Computed values

Q: What does r2SCAN with HSE06's shift give for amorphous AlSiZrOx (Al:Si:Zr = 76:12:12) (remark: a learned potential made the glass)?
A: The theoretical Tauc band gap is 5.634 eV and the refractive index at 633 nm is 1.730.

Q: What does r2SCAN give for amorphous Zr–W (61 at.% Zr and 39 at.% W) (remark: a learned potential made the glass)?
A: The density ρ is 10.356 g/cm3, the mean coordination number ⟨r⟩ is 12.53, the mean nearest-neighbour bond distance is 3.084 angstrom and the ΔEf is 0.212 eV atom⁻¹.

Task: estimate the r2SCAN+rVV10 result for amorphous Ge–Si–Se (35 at.% Ge, 26 at.% Si and 39 at.% Se) (remark: a learned potential made the glass).
Answer: constant-volume specific heat (harmonic approximation, 500 K) 0.378 J/(g K) and constant-volume specific heat (harmonic approximation, 600 K) 0.382 J/(g K)

Task: estimate the r2SCAN+rVV10 result for amorphous Al0.49Zr0.2K0.17B0.14Ox (remark: a learned potential made the glass; this method failed its lab check; its conductivities tend to be low).
Answer: Allen–Feldman thermal conductivity κAF at T = 600 K 0.933 W m-1 K-1

Task: estimate the r2SCAN with HSE06's shift result for amorphous Ge–As–Te (10 at.% Ge, 17 at.% As and 73 at.% Te) (remark: a learned potential made the glass; this method failed a lab check: Tauc gap, between like materials).
Answer: theoretical Tauc band gap 0.508 eV

Task: estimate the r2SCAN+rVV10 result for amorphous Si0.744N0.256:H (10 at.% H, density 2.348 g/cm³) (remark: a learned potential made the glass).
Answer: pressure P -1.3 GPa

Task: estimate the HSE06 result for Mo at the Ta position in amorphous tantalum-oxygen (28.6 at.% Ta and 71.4 at.% O) (site-to-site average) (remark: this method missed its lab check; a learned potential made the glass).
Answer: vertical trap level above the valence band edge for q = +1 → 0 4.00 eV, vertical CTL (+1 → 0) depth from the CBM 0.88 eV, vertical trap level above the valence band edge for q = 0 → +1 1.74 eV, vertical CTL (0 → +1) depth from the CBM 3.15 eV, vertical trap level above the valence band edge for q = 0 → -1 4.63 eV and vertical CTL (0 → -1) depth from the CBM 0.25 eV

Q: What does r2SCAN+rVV10 give for amorphous silicon-carbon (79 at.% Si and 21 at.% C, density 2.414 g/cm³) (remark: a learned potential made the glass; this method failed its lab check; its conductivities tend to be low)?
A: The Allen–Feldman thermal conductivity κAF at T = 100 K is 0.397 W m-1 K-1, the Allen–Feldman thermal conductivity κAF at T = 150 K is 0.554 W m-1 K-1, the Allen–Feldman thermal conductivity κAF at T = 200 K is 0.650 W m-1 K-1, the Allen–Feldman thermal conductivity κAF at T = 250 K is 0.708 W m-1 K-1, the Allen–Feldman thermal conductivity κAF at T = 400 K is 0.789 W m-1 K-1 and the Allen–Feldman thermal conductivity κAF at T = 500 K is 0.810 W m-1 K-1.

Q: What does r2SCAN+rVV10 give for amorphous Ti0.38Zr0.28Y0.21Lu0.13Ox (remark: a learned potential made the glass; this method failed its lab check; its conductivities tend to be low)?
A: The κAF(300 K) is 0.975 W m-1 K-1 and the thermal diffusivity a (T = 300 K) is 0.381 mm²/s.

Q: What does r2SCAN+rVV10 give for amorphous Sn–Te (11 at.% Sn and 89 at.% Te) (remark: a learned potential made the glass)?
A: The density ρ is 5.932 g/cm3, the modulus of elasticity in tension is 22.384 GPa, the mean coordination number ⟨r⟩ is 2.673, the mean nearest-neighbour bond distance is 2.934 angstrom and the ΔEf is 0.056 eV atom⁻¹.

Task: estimate the r2SCAN+rVV10 result for amorphous In-Zn-O (cation ratio In:Zn = 92:8) (remark: a learned potential made the glass; this method failed its lab check; its conductivities tend to be low).
Answer: Allen–Feldman thermal conductivity κAF at T = 100 K 0.450 W m-1 K-1, Allen–Feldman thermal conductivity κAF at T = 150 K 0.587 W m-1 K-1, Allen–Feldman thermal conductivity κAF at T = 200 K 0.682 W m-1 K-1, Allen–Feldman thermal conductivity κAF at T = 250 K 0.746 W m-1 K-1, Allen–Feldman thermal conductivity κAF at T = 400 K 0.841 W m-1 K-1 and Allen–Feldman thermal conductivity κAF at T = 500 K 0.868 W m-1 K-1

Q: What does r2SCAN+rVV10 give for amorphous La0.35Sc0.26Ti0.23Zr0.16Ox (remark: a learned potential made the glass)?
A: The high-frequency relative permittivity (ε∞) is 4.48 and the static dielectric constant is 23.0.